* K₃(CO₃)F (space group R3̄c, #167): r²SCAN pressure coefficient of the band gap dE_g/dP 148 meV/GPa, calculated bandgap volume deformation potential α_V -5.10 eV, calculated logarithmic volume derivative of the minimum direct bandgap -5.10 eV, incompressibility K 34.4 GPa
* YPdTeO6 (space group P-31c): r²SCAN pressure coefficient of the band gap dE_g/dP -0.1 meV/GPa, calculated bandgap volume deformation potential α_V 0.01 eV, calculated logarithmic volume derivative of the minimum direct bandgap 0.06 eV, logarithmic volume derivative of the magnetic moment 0.11, incompressibility K 147 GPa